First-principles data

Compound, Space group, Case, Method, Remark, Result
Ti2Ir9Co, No. 123, "Au atom occupying an Ir lattice site (Au_Ir) (site 1 of 4), site fraction 1/36", r2SCAN, not the ground state, electronic density of states near the Fermi level (within about 0.4 eV) 0.744 states/eV per atom; spin polarization around the Fermi energy 1.92 %; total spin moment per cell 11.08 μB; highest spin magnetic moment among all atomic sites 2.041 μB
MoReS3Te, No. 31, "free-standing 2D crystal, 2L", r²SCAN+D3(BJ), -, cleavage energy 0.5 J/m^2
ordered Hg0.5Mg0.5Te, No. 160, "(11-20) facet, 4.6 Å thick layer", PBEsol, -, computed minimum direct band gap 1.937 eV
CaPd4In2Sn, R-3m, -, r²SCAN-L, -, electronic density of states near the Fermi level (within about 0.4 eV) 0.349 states/eV per atom
SrRuIrO6, P312, "neutral F interstitial, 27-atom cell", r²SCAN+D3(BJ), doubtful, total spin moment per cell 2.001 μB; highest spin magnetic moment among all atomic sites 1.346 μB
FeSb2O6, No. 136, "(100) facet, 9.4 Å thick layer", HSE06, doubtful: it includes the strain energy of another functional's geometry, surface energy per unit area 1.3 J/m^2
Ga4Al2P3Sb3, No. 6, "neutral Sb vacancy (V_Sb) (next to 1 Al and 3 Ga), 24 atoms per supercell", r2SCAN, doubtful, total spin moment per cell 0.481 μB; highest spin magnetic moment among all atomic sites 0.063 μB
Ru5PdGa6, No. 71, -, PET-OMat-S (machine-learned potential), without LO-TO splitting, highest Γ-point phonon frequency 232 cm^-1
CaY2Ru, No. 123, "(110) facet, 7.2 Å thick layer", r²SCAN+rVV10, -, surface energy per unit area 1.1 J/m^2
CaH12O6Cl2, No. 150, "neutral interstitial H (H_i), 42-site supercell, all Δμ = 0 relative to the elemental phases", HSE06, doubtful: it includes the strain energy of another functional's geometry, defect formation energy 4.2 eV
RbIn3, No. 119, -, PBEsol, -, formation enthalpy -0.1 eV per atom
Cs2AgNbSe4, Fddd, -, GW (G₀W₀@r²SCAN), -, computed maximum gap around the Fermi energy 3.365 eV; computed electronic gap between occupied and empty levels 3.365 eV
Ba2La2CoTe2O12, No. 148, "neutral O vacancy (V_O) (next to 1 Te), 38-site supercell, all Δμ = 0 relative to the elemental phases", HSE06, doubtful: it includes the strain energy of another functional's geometry, defect formation energy 2.6 eV
Ga4AlN2As3, No. 160, "neutral N vacancy (V_N) (next to 4 Ga), 30-site supercell, all Δμ = 0 relative to the elemental phases", r²SCAN+D3(BJ), doubtful: a reported test of magnetic order or of stability may not show what is said of it, defect formation energy 1.2 eV
ZrGeO4, No. 141, "(110) facet, 9.5 Å thick layer", r2SCAN, -, valence band maximum below the vacuum level 8.1 eV
RhAl3S6, R-3, "(11-20) surface, 12.0 Å film", r²SCAN+D3(BJ)-ATM, -, electron affinity (EA) 5.7 eV